Calculated properties

Formula & Theory & Remark & Result \\
\hline
CHCCCHCCO* → CHCCCHC* + CO* on Ir(100) & r2SCAN+rVV10//rev-vdW-DF2 & not checked against measurements & energy change of the surface reaction, each species adsorbed on its own -0.49 eV \\
the reaction WH2Cp2* + O* → WH2(Cp)* + cyclo[CH(O)CHCHCHCH]* on W(110) & harmonic transition-state theory on r2SCAN+rVV10//rev-vdW-DF2 & the same calculation in rev-vdW-DF2 missed its lab check on barriers; the saddle is only one stage's, and another may be higher; a lower path, on which other bonds change too, may exist; DFT didn't follow the whole path & log10 of the site-normalized backward rate constant in s⁻¹ at unit coverages, 300 °C 1.3 \\